Computed values

Ga4NAs2Sb [R3m, #160] by r2SCAN meta-GGA => D(E) averaged from about 0.2 eV below to about 0.2 eV above EF 0.112 states/eV per atom
In4BN4As [R3m] by EV93 => D(E) averaged from about 0.2 eV below to about 0.2 eV above EF 0.162 states/eV per atom
ordered Sn0.375Si0.625 [Pmm2, #25], on the lattice of Ge3Si5 by r2SCAN meta-GGA => D(E) averaged from about 0.2 eV below to about 0.2 eV above EF 0.057 states/eV per atom
MoVB2 [Amm2, #38] by r2SCAN meta-GGA => D(E) averaged from about 0.2 eV below to about 0.2 eV above EF 0.439 states/eV per atom, average vF 4.633 10⁵ m/s
Al4IrCeSi2 [P4/mmm, #123] by mBEEF (remark: doubtful: the average over energy may be far from the value at the Fermi level itself, and can even change the other way) => D(E) averaged from about 0.2 eV below to about 0.2 eV above EF 0.698 states/eV per atom
In3PtPd2Ta3 [P-62m, #189] by TASK => D(E) averaged from about 0.2 eV below to about 0.2 eV above EF 0.551 states/eV per atom
Cu2PtMn [P4/mmm, #123] by DFT-LDA => D(E) averaged from about 0.2 eV below to about 0.2 eV above EF 0.449 states/eV per atom, average vF 4.257 10⁵ m/s, spin polarization near EF -31.06 %, maximum local spin moment 3.716 μ_B, MAE (positive for easy axis) -0.327 meV atom⁻¹, Ku -4.203 MJ/m³
1T-TiSe2 [P-3m1, #164], +1.5% uniaxial strain along [11-20], other dimensions held by r2SCAN+D3(BJ) => D(E) averaged from about 0.2 eV below to about 0.2 eV above EF 0.211 states/eV per atom, average vF 3.014 10⁵ m/s, strain energy per atom 1.609 meV atom⁻¹, σ_uniaxial (tensile > 0) 1.790 GPa